Simulation summary

tetragonal RhNb4Ti4 [I4/mmm, No. 139], (110)-oriented surface, slab thickness = 13.6 Å by rev-vdW-DF2 -> average DOS within approximately ±0.2 eV of the Fermi level 1.370 states/eV per atom
orthorhombic NiPt2Co [Pmm2, No. 25], (110)-oriented surface, slab thickness = 4.3 Å by HSE06 (remark: doubtful: the cells may be in different spin or electronic states, so their differences needn't come from the stated change) -> average DOS within approximately ±0.2 eV of the Fermi level 0.285 states/eV per atom, near-E_F spin polarization 1.70 %, highest spin magnetic moment among all atomic sites 2.454 Bohr magnetons
Tb2BiO2 [I4/mmm], (101) surface, 3.7 Å film by BEEF-vdW -> average DOS within approximately ±0.2 eV of the Fermi level 1.648 states/eV per atom, near-E_F spin polarization -78.09 %, highest spin magnetic moment among all atomic sites 5.720 Bohr magnetons
monoclinic AgSeO3 [P2_1/m, No. 11], isolated sheet, 2L by vdW-DF2 -> average DOS within approximately ±0.2 eV of the Fermi level 0.635 states/eV per atom
HfTi2V2N5 [I4/mmm], (110) surface, 4.2 Å film by LDA -> average DOS within approximately ±0.2 eV of the Fermi level 0.716 states/eV per atom
ThNiSi [I41md], (110) surface, 5.7 Å film by HSE06 -> average DOS within approximately ±0.2 eV of the Fermi level 0.587 states/eV per atom
Sc3CAs [Cmcm], (100) surface, 5.3 Å film by PBEsol -> average DOS within approximately ±0.2 eV of the Fermi level 0.892 states/eV per atom
Ti5O2, slab model of the (001) surface, approximately 8 Å thick, with V on the outermost Ti sites by HISS -> average DOS within approximately ±0.2 eV of the Fermi level 0.388 states/eV per atom
orthorhombic AlGa2PtLa [Imm2, No. 44], (100)-oriented surface, slab thickness = 8.5 Å by rev-vdW-DF2 (remark: doubtful) -> average DOS within approximately ±0.2 eV of the Fermi level 0.621 states/eV per atom
tetragonal AlTa2 [I4_1/amd, No. 141], (001)-oriented surface, slab thickness = 12.9 Å by PBEsol -> average DOS within approximately ±0.2 eV of the Fermi level 0.630 states/eV per atom
monoclinic Mo6WTa2 [C2/m, No. 12], (110)-oriented surface, slab thickness = 8.4 Å by PBEsol -> average DOS within approximately ±0.2 eV of the Fermi level 0.856 states/eV per atom
orthorhombic Zn2AuLaSi [Imm2, No. 44] by BEEF-vdW -> average DOS within approximately ±0.2 eV of the Fermi level 0.365 states/eV per atom